DFT results

HSE06 hybrid DFT run on RbMgAuTe2 (I-4m2), with the lattice vectors of RbMgAgTe2 finished: calculated band-gap energy = 1.61 eV
HSE06 hybrid DFT run on TiMoTaC3 (P3m1) finished: mean atomic volume = 10.3 Å^3/atom
rev-vdW-DF2 run on InGaO3 (Cmc21), (010) biaxial strain, ε∥ = +2%, ε⊥ = 0 finished: electron effective mass m* = 0.20 mₑ
EAM (force field) run on Au3Cu (Pmmn), (001) biaxial strain, ε∥ = +1.6%, ε⊥ = 0 finished: strain energy Es = 8.974 meV/atom, average in-plane stress (tensile positive) = 5.558 GPa
MS-B86bl run on NbZr5N5 (C2/m) (remark: doubtful: it includes the strain energy of another functional's geometry) finished: enthalpy of formation = -1.40 eV per atom
HSE06+BSE run on C5H8F4N2O (C2/c), +1.5% biaxial strain parallel to (001) finished: Eb^exc of the direct-exciton ground state = 3.272 eV, n_BSE(589 nm) = 1.606
SCAN run on MgIn2Se4 (P-42m) (remark: doubtful: it includes the strain energy of another functional's geometry) finished: enthalpy of formation = -0.88 eV per atom
HSE06 hybrid DFT run on PrCuAl3 (I4mm), with the lattice vectors of PrAgAl3 finished: electronic density of states near the Fermi level (within about 0.2 eV) = 0.251 states/eV per atom, spin polarization P close to the Fermi level = -3.17 %, maximum atom-resolved spin moment = 2.035 μB